At the PBEsol + non-self-consistent spin-orbit coupling on rescaled r²SCAN geometries level, a freestanding (111) thin film (t = 3.11 nm) of iridium (Ir) in #225 (14 atomic planes, ordered array of 7.8 O adatoms per nm² on the upper surface, at 300 K, current flow in the [10-1] direction) (remark: not checked against measurements) shows a ballistic conductance per width G/W at -0.2 eV relative to the Fermi level of 53.2 G₀/nm, a ballistic conductance per width G/W at -0.1 eV relative to the Fermi level of 53.5 G₀/nm, a ballistic conductance per width G/W at +0.1 eV relative to the Fermi level of 52.1 G₀/nm and a ballistic conductance per width G/W at +0.2 eV relative to the Fermi level of 50.3 G₀/nm. According to RPBE on rescaled r²SCAN geometries, a freestanding (001) thin film (t = 0.84 nm) of nickel monosilicide (NiSi) in #62 (atomic layers: 12, termination: Si on Ni (both surfaces), as-cut outer layer spacing: 0.59 Å, adsorbate: H (ordered, top surface), coverage: 5.9 atoms/nm², temperature: 300 K, current direction: [100]) (remark: not checked against measurements) has a ballistic-limit G/W of 3.94 G₀/nm, a Sharvin conductance per unit cross section GSh/A of 0.360 ×10¹⁵ S/m², a ratio of ballistic conductance per cross-sectional area to that of the bulk of 0.565 and a σ/σ_bulk in the constant relaxation time approximation with τ = τ_bulk of 0.232. According to RPBE on rescaled r²SCAN geometries, a freestanding (0001) thin film (t = 4.93 nm) of molybdenum phosphide (MoP) in #187 (thickness 31 atomic layers, two Mo-terminated surfaces, T = 300 K, I ∥ [11-20]) (remark: not checked against measurements) has a ballistic-limit G/W of 37.5 G₀/nm, a Sharvin conductance per unit cross section GSh/A of 0.585 ×10¹⁵ S/m², a ratio of ballistic conductance per cross-sectional area to that of the bulk of 0.969 and a σ/σ_bulk in the constant relaxation time approximation with τ = τ_bulk of 0.785. At the RPBE on rescaled r²SCAN geometries level, a freestanding (101) thin film (t = 0.59 nm) of molybdenum disilicide (MoSi2) in #139 (atomic layers: 6, termination: Si on Mo (both surfaces), as-cut outer layer spacing: 0.99 Å, adsorbate: H (ordered, top surface), coverage: 7.4 atoms/nm², temperature: 300 K, current direction: [1-1-1]) (remark: not checked against measurements) shows a ballistic conductance per width G/W at -0.2 eV relative to the Fermi level of 2.23 G₀/nm, a ballistic conductance per width G/W at -0.1 eV relative to the Fermi level of 2.56 G₀/nm, a ballistic conductance per width G/W at +0.1 eV relative to the Fermi level of 2.82 G₀/nm and a ballistic conductance per width G/W at +0.2 eV relative to the Fermi level of 2.52 G₀/nm. According to r2SCAN meta-GGA, a freestanding (111) thin film (t = 0.73 nm) of molybdenum (Mo) in #229 (8-layer slab at 300 K, current in the [1-21] direction) (remark: not checked against measurements) has a ballistic conductance per width G/W at -0.2 eV relative to the Fermi level of 7.23 G₀/nm, a ballistic conductance per width G/W at -0.1 eV relative to the Fermi level of 7.05 G₀/nm, a ballistic conductance per width G/W at +0.1 eV relative to the Fermi level of 4.92 G₀/nm and a ballistic conductance per width G/W at +0.2 eV relative to the Fermi level of 4.54 G₀/nm. According to RPBE on rescaled r²SCAN geometries, a free-standing 0.68 nm thick (11-20) film of Ru in P63/mmc (5 atomic layers, 300 K, current along [1-100]) (remark: not checked against measurements; functionals differ widely on its moments) has a ballistic conductance per width G/W at -0.2 eV relative to the Fermi level of 7.40 G₀/nm, a ballistic conductance per width G/W at -0.1 eV relative to the Fermi level of 7.78 G₀/nm, a ballistic conductance per width G/W at +0.1 eV relative to the Fermi level of 6.82 G₀/nm and a ballistic conductance per width G/W at +0.2 eV relative to the Fermi level of 7.57 G₀/nm. According to PBEsol on rescaled r²SCAN geometries, a freestanding (100) thin film (t = 1.14 nm) of rhodium (Rh) in #225 (6-layer slab at 300 K, current in the [011] direction) (remark: not checked against measurements) has a ballistic-limit G/W of 27.4 G₀/nm, a Sharvin conductance per unit cross section GSh/A of 1.87 ×10¹⁵ S/m², a ratio of ballistic conductance per cross-sectional area to that of the bulk of 0.805 and a σ/σ_bulk in the constant relaxation time approximation with τ = τ_bulk of 0.634. At the PBEsol + non-self-consistent spin-orbit coupling on rescaled r²SCAN geometries level, a freestanding (110) thin film (t = 0.42 nm) of ruthenium aluminide (RuAl) in #221 (2-layer slab at 300 K, current in the [1-10] direction) (remark: not checked against measurements) shows a ballistic conductance per width G/W at -0.2 eV relative to the Fermi level of 5.73 G₀/nm, a ballistic conductance per width G/W at -0.1 eV relative to the Fermi level of 6.36 G₀/nm, a ballistic conductance per width G/W at +0.1 eV relative to the Fermi level of 4.97 G₀/nm and a ballistic conductance per width G/W at +0.2 eV relative to the Fermi level of 4.50 G₀/nm. According to r2SCAN meta-GGA, a free-standing 3.1 nm thick (111) film of Cu in Fm-3m (15 atomic layers, with 9 N atoms/nm² adsorbed in an ordered layer on the top face, 300 K, current along [10-1]) (remark: not checked against measurements; the adsorbed layer is unstable against desorbing as molecules) has a ballistic conductance per width G/W at -0.2 eV relative to the Fermi level of 32.7 G₀/nm, a ballistic conductance per width G/W at -0.1 eV relative to the Fermi level of 32.9 G₀/nm, a ballistic conductance per width G/W at +0.1 eV relative to the Fermi level of 33.1 G₀/nm and a ballistic conductance per width G/W at +0.2 eV relative to the Fermi level of 31.9 G₀/nm. At the r2SCAN meta-GGA level, a freestanding (001) thin film (t = 1.18 nm) of niobium arsenide (NbAs) in #109 (8-atomic-layer asymmetric slab, ordered F adsorption on the Nb-terminated top side at 8.3 × 10¹⁴ atoms/cm², 300 K, conduction along the low-conductance in-plane <100> axis) (remark: not checked against measurements) shows a ballistic conductance per width G/W at -0.2 eV relative to the Fermi level of 4.25 G₀/nm, a ballistic conductance per width G/W at -0.1 eV relative to the Fermi level of 3.67 G₀/nm, a ballistic conductance per width G/W at +0.1 eV relative to the Fermi level of 2.66 G₀/nm and a ballistic conductance per width G/W at +0.2 eV relative to the Fermi level of 1.49 G₀/nm. According to RPBE on rescaled r²SCAN geometries, a freestanding (112) thin film (t = 1.8 nm) of tantalum arsenide (TaAs) in #109 (16 atomic layers thick, inequivalent surfaces, Ta termination on top, current in the [11-1] direction at 300 K) (remark: not checked against measurements; functionals differ widely on its moments) has a ballistic-limit G/W of 3.90 G₀/nm, a Sharvin conductance per unit cross section GSh/A of 0.166 ×10¹⁵ S/m², a ratio of ballistic conductance per cross-sectional area to that of the bulk of 6.67, a σ/σ_bulk in the constant relaxation time approximation with τ = τ_bulk of 3.37 and a ratio of majority-spin to total ballistic conductance of 45 %. At the RPBE on rescaled r²SCAN geometries level, a free-standing 1.88 nm thick (110) film of Al3Sc in Pm-3m (13 atomic layers, both faces Al-terminated, 300 K, current along [1-10]) (remark: not checked against measurements) shows a ballistic conductance per width G/W at -0.2 eV relative to the Fermi level of 9.06 G₀/nm, a ballistic conductance per width G/W at -0.1 eV relative to the Fermi level of 9.59 G₀/nm, a ballistic conductance per width G/W at +0.1 eV relative to the Fermi level of 10.5 G₀/nm and a ballistic conductance per width G/W at +0.2 eV relative to the Fermi level of 11.1 G₀/nm. At the RPBE on rescaled r²SCAN geometries level, a free-standing 1.05 nm thick (110) film of RhAl in Pm-3m (5 atomic layers, with 8 O atoms/nm² adsorbed in an ordered layer on the top face, 300 K, current along [1-10]) (remark: not checked against measurements) shows a ballistic conductance per width G/W at -0.2 eV relative to the Fermi level of 4.07 G₀/nm, a ballistic conductance per width G/W at -0.1 eV relative to the Fermi level of 4.25 G₀/nm, a ballistic conductance per width G/W at +0.1 eV relative to the Fermi level of 4.41 G₀/nm and a ballistic conductance per width G/W at +0.2 eV relative to the Fermi level of 4.89 G₀/nm. At the r2SCAN meta-GGA level, a freestanding (110) thin film (t = 1.98 nm) of copper dialuminide (CuAl2) in #140 (19-atomic-layer slab, both surfaces Al-terminated, unrelaxed spacing of 0.77 Å to the subsurface Cu layer, T = 300 K, transport along [1-1-1]) (remark: not checked against measurements) shows a ballistic-limit G/W of 22.2 G₀/nm, a Sharvin conductance per unit cross section GSh/A of 0.870 ×10¹⁵ S/m², a ratio of ballistic conductance per cross-sectional area to that of the bulk of 0.910 and a σ/σ_bulk in the constant relaxation time approximation with τ = τ_bulk of 0.754. At the RPBE on rescaled r²SCAN geometries level, a freestanding (001) thin film (t = 1.19 nm) of platinum silicide (PtSi) in #62 (16-atomic-layer slab, both surfaces Si-terminated, unrelaxed spacing of 0.66 Å to the subsurface Pt layer, T = 300 K, transport along [100]) (remark: not checked against measurements) shows a ballistic conductance per width G/W at -0.2 eV relative to the Fermi level of 5.01 G₀/nm, a ballistic conductance per width G/W at -0.1 eV relative to the Fermi level of 4.42 G₀/nm, a ballistic conductance per width G/W at +0.1 eV relative to the Fermi level of 4.67 G₀/nm and a ballistic conductance per width G/W at +0.2 eV relative to the Fermi level of 6.23 G₀/nm. At the r2SCAN meta-GGA level, a free-standing 0.78 nm thick (111) film of IrAl in Pm-3m (9 atomic layers, both faces Al-terminated, 300 K, current along [10-1]) (remark: not checked against measurements) shows a ballistic-limit G/W of 6.35 G₀/nm, a Sharvin conductance per unit cross section GSh/A of 0.632 ×10¹⁵ S/m², a ratio of ballistic conductance per cross-sectional area to that of the bulk of 2.07 and a σ/σ_bulk in the constant relaxation time approximation with τ = τ_bulk of 1.75. At the r2SCAN meta-GGA level, a freestanding (111) thin film (t = 1.15 nm) of aluminum (Al) in #225 (5 atomic planes, ordered array of 7.3 O adatoms per nm² on the upper surface, at 300 K, current flow in the [1-21] direction) (remark: not checked against measurements) shows a ballistic conductance per width G/W at -0.2 eV relative to the Fermi level of 12.9 G₀/nm, a ballistic conductance per width G/W at -0.1 eV relative to the Fermi level of 13.4 G₀/nm, a ballistic conductance per width G/W at +0.1 eV relative to the Fermi level of 13.8 G₀/nm and a ballistic conductance per width G/W at +0.2 eV relative to the Fermi level of 14.1 G₀/nm. At the r2SCAN meta-GGA level, a freestanding (111) thin film (t = 2.97 nm) of niobium (Nb) in #229 (31-layer slab at 300 K, current in the [1-21] direction) (remark: not checked against measurements; a slightly lower magnetic state may exist) shows a ballistic conductance per width G/W at -0.2 eV relative to the Fermi level of 34.5 G₀/nm, a ballistic conductance per width G/W at -0.1 eV relative to the Fermi level of 31.1 G₀/nm, a ballistic conductance per width G/W at +0.1 eV relative to the Fermi level of 27.1 G₀/nm and a ballistic conductance per width G/W at +0.2 eV relative to the Fermi level of 24.1 G₀/nm. According to PBEsol + non-self-consistent spin-orbit coupling on rescaled r²SCAN geometries, a free-standing 0.67 nm thick (110) film of W in Im-3m (3 atomic layers, with 7 Cl atoms/nm² adsorbed in an ordered layer on the top face, 300 K, current along [1-1-1]) (remark: not checked against measurements; the adsorbed atoms are so close that they probably repel and overlap) has a ballistic-limit G/W of 8.29 G₀/nm, a Sharvin conductance per unit cross section GSh/A of 0.960 ×10¹⁵ S/m², a ratio of ballistic conductance per cross-sectional area to that of the bulk of 1.10, a σ/σ_bulk in the constant relaxation time approximation with τ = τ_bulk of 0.630 and a G_bal/G_bal,clean along the same crystal direction of 0.702. According to r2SCAN meta-GGA, a free-standing 1.75 nm thick (11-20) film of WC in P-6m2 (12 atomic layers, 300 K, current along [1-100]) (remark: not checked against measurements; magnetic here, unlike the bulk, perhaps spuriously; functionals differ widely on its moments) has a ballistic-limit G/W of 6.30 G₀/nm, a Sharvin conductance per unit cross section GSh/A of 0.279 ×10¹⁵ S/m², a ratio of ballistic conductance per cross-sectional area to that of the bulk of 1.06, a σ/σ_bulk in the constant relaxation time approximation with τ = τ_bulk of 0.810 and a ratio of majority-spin to total ballistic conductance of 56 %. At the PBEsol + non-self-consistent spin-orbit coupling on rescaled r²SCAN geometries level, a freestanding (100) thin film (t = 1.02 nm) of ruthenium monosilicide (RuSi) in #221 (thickness 7 atomic layers, two Si-terminated surfaces, T = 300 K, I ∥ [011]) (remark: not checked against measurements; functionals differ widely on its moments) shows a ballistic conductance per width G/W at -0.2 eV relative to the Fermi level of 8.84 G₀/nm, a ballistic conductance per width G/W at -0.1 eV relative to the Fermi level of 10.3 G₀/nm, a ballistic conductance per width G/W at +0.1 eV relative to the Fermi level of 10.2 G₀/nm and a ballistic conductance per width G/W at +0.2 eV relative to the Fermi level of 10.2 G₀/nm. At the PBEsol on rescaled r²SCAN geometries level, a freestanding (100) thin film (t = 0.85 nm) of titanium nitride (TiN) in #225 (4-layer slab at 300 K, current in the [011] direction) (remark: not checked against measurements) shows a ballistic-limit G/W of 14.0 G₀/nm, a Sharvin conductance per unit cross section GSh/A of 1.29 ×10¹⁵ S/m², a ratio of ballistic conductance per cross-sectional area to that of the bulk of 1.02 and a σ/σ_bulk in the constant relaxation time approximation with τ = τ_bulk of 0.859. At the PBEsol on rescaled r²SCAN geometries level, a freestanding (10-10) thin film (t = 0.76 nm) of tantalum nitride (TaN) in #187 (6 atomic layers thick, inequivalent surfaces, Ta termination on top, current in the [0001] direction at 300 K) (remark: not checked against measurements) shows a ballistic conductance per width G/W at -0.2 eV relative to the Fermi level of 3.68 G₀/nm, a ballistic conductance per width G/W at -0.1 eV relative to the Fermi level of 3.81 G₀/nm, a ballistic conductance per width G/W at +0.1 eV relative to the Fermi level of 4.92 G₀/nm and a ballistic conductance per width G/W at +0.2 eV relative to the Fermi level of 5.16 G₀/nm. According to PBEsol on rescaled r²SCAN geometries, a freestanding (001) thin film (t = 0.62 nm) of Ru2 Si1 in #62 (10-atomic-layer slab, both surfaces Si-terminated, unrelaxed spacing of 0.24 Å to the subsurface Ru layer, T = 300 K, transport along [100]) (remark: not checked against measurements) has a ballistic-limit G/W of 5.15 G₀/nm, a Sharvin conductance per unit cross section GSh/A of 0.651 ×10¹⁵ S/m², a ratio of ballistic conductance per cross-sectional area to that of the bulk of 1.26 and a σ/σ_bulk in the constant relaxation time approximation with τ = τ_bulk of 1.51. At the r2SCAN meta-GGA level, a free-standing 3.04 nm thick (110) film of Ta in Im-3m (13 atomic layers, 300 K, current along [1-1-1]) (remark: not checked against measurements; a lower magnetic state may have been missed) shows a ballistic-limit G/W of 53.5 G₀/nm, a Sharvin conductance per unit cross section GSh/A of 1.36 ×10¹⁵ S/m², a ratio of ballistic conductance per cross-sectional area to that of the bulk of 0.799 and a σ/σ_bulk in the constant relaxation time approximation with τ = τ_bulk of 0.667. At the r²SCAN on rescaled PBEsol geometries level, a freestanding (111) thin film (t = 4.98 nm) of platinum (Pt) in #225 (22-layer slab at 300 K, current in the [1-21] direction) (remark: not checked against measurements) shows a ballistic conductance per width G/W at -0.2 eV relative to the Fermi level of 116 G₀/nm, a ballistic conductance per width G/W at -0.1 eV relative to the Fermi level of 119 G₀/nm, a ballistic conductance per width G/W at +0.1 eV relative to the Fermi level of 94.2 G₀/nm and a ballistic conductance per width G/W at +0.2 eV relative to the Fermi level of 78.8 G₀/nm. At the r²SCAN on rescaled PBEsol geometries level, a free-standing 0.4 nm thick (0001) film of Co in P63/mmc (2 atomic layers, 300 K, current along [1-100]) (remark: not checked against measurements) shows a ballistic-limit G/W of 5.48 G₀/nm, a Sharvin conductance per unit cross section GSh/A of 1.06 ×10¹⁵ S/m², a ratio of ballistic conductance per cross-sectional area to that of the bulk of 1.03, a σ/σ_bulk in the constant relaxation time approximation with τ = τ_bulk of 1.16 and a ratio of majority-spin to total ballistic conductance of 53 %.